PBEsol + Landauer transport predicts that the Σ17 (530)[001] symmetric tilt boundary in bcc molybdenum containing manganese impurities (substituting for Mo, 1.15 solute atoms per nm²) (remark: the same calculation in r2SCAN missed its lab check on pure metals' clean boundaries; what a magnetic solute adds depends strongly on the functional; the functionals differ on the solute's moment; may not be converged) has a spin-up specific resistance of 1.57 fΩ m² and a specific resistance for spin-down electrons of 1.54 fΩ m². LDA + Landauer transport gives the Co-doped Σ3 (111)[1-10] coherent twin grain boundary of fcc Ir (substituting for Ir, 1.3 solute atoms per nm²) (remark: the same calculation in r2SCAN missed its lab check on pure metals' clean boundaries; the functionals differ widely on the added resistance; what a magnetic solute adds depends strongly on the functional; may not be converged) a spin-up specific resistance of 0.306 fΩ m² and a specific resistance for spin-down electrons of 0.203 fΩ m².